First-principles data

Crystal  Symmetry  Case  Functional  Remark  Result  lab value
Ga₅N₂As₂Sb  R3m  -  r²SCAN+D3(BJ)  -  calculated bandgap energy 0.00 eV  -
magnesium sulfide  P6₃mc  started as P63mc  PBEsol  -  static k value 6.7  MgS (rock salt, Fm-3m): static permittivity 11
HgAg₂Sc₃  P4/mmm  -  PBEsol  -  lowest optical phonon frequency at Γ (imaginary shown as negative) 64.54 cm-1  -
AlFe₄Hf₅  P4/mmm  -  LDA  without LO-TO splitting  highest optical phonon frequency at Γ 278 cm-1  -
In3HfRh8  P3m1  -  BEEF-vdW  -  ΔE_f -0.23 eV per atom  -
Bi₄Rh₃CoP₄  P1  -  PBEsol+DMFT  -  largest screened d-shell local moment in the paramagnetic phase 0.057 μB; instantaneous d-shell moment (maximum over sites) 1.378 μB; quasiparticle mass enhancement 1/Z 1.070  -
AlGa₂NAs₂  P3m1  on the lattice of Ga2AlNP2  r2SCAN  -  electronic DOS in a window of about ±0.4 eV centered on the Fermi energy 0.067 states/eV per atom  -
NiPdRu₂SiGe₃  P1  P1 order with 50% unlike pairs  PBEsol  -  electronic DOS in a window of about ±0.4 eV centered on the Fermi energy 0.372 states/eV per atom; modulus of rigidity (Hill average) 75.73 GPa; aggregate Young's modulus Y (VRH) 199.0 GPa; highest Γ-point phonon frequency of the simulation cell 375.7 cm-1; ΔE relative to the Cm configuration -1.506 meV per atom; polycrystalline Poisson's ratio ν (Hill average) 0.314  -
Ir₆CrSc  P4/mmm  -  LDA  -  lowest optical phonon frequency at Γ (imaginary shown as negative) 83.47 cm-1  -
Ga₂Na₂SeTe₃  Fmm2  +1.2% biaxial strain in the (010) plane  PBEsol  -  longest Ga bond length in the first coordination shell 2.654 angstrom; lattice strain Δd/d_0 of the (010) planes -0.663 %  -
TaHfF₆  Fm3̄m  on the lattice of HfVF6  r2SCAN  doubtful: a missing or small moment may come from starting with too little spin, or none  electronic DOS in a window of about ±0.2 eV centered on the Fermi energy 1.009 states/eV per atom; elastic modulus C11 336.7 GPa; elastic modulus C12 31.55 GPa; elastic modulus C44 -31.28 GPa  -
MoNb₃As₆  Cm  at 3 GPa  r2SCAN  -  longest Nb bond length in the first coordination shell 2.681 angstrom; (V − V_0)/V_0 -2.974 %  -
TiCdSi₂O₇  C2  on the lattice of CdZrSi2O7  HSE06  -  photon energy at which the absorption coefficient reaches 10 μm⁻¹ 4.449 eV; reflectance at 589 nm 9.965 %; RI at 589 nm 1.923; absorption index k at 589 nm 0.000; RI at 193 nm 1.907; absorption index k at 193 nm 0.577  -
PbZnCdMgS₄  I4̄  -  HSE06  -  calculated bandgap energy 2.32 eV  -
GaHgSe₂  I4/mcm  at 2 GPa  r2SCAN  -  lattice constant a 7.826 angstrom; c-axis lattice parameter 6.114 angstrom; theoretical density 7.598 g/cc; ⟨d_NN⟩ 2.576 angstrom; shortest Hg–X distance (X in the first shell) 3.057 angstrom; longest Hg bond length in the first coordination shell 3.286 angstrom  -
HgFeLa₂O₆  R3  R3 order with 43% unlike pairs  PBEsol  -  atomic volume 13.2 A^3/atom  -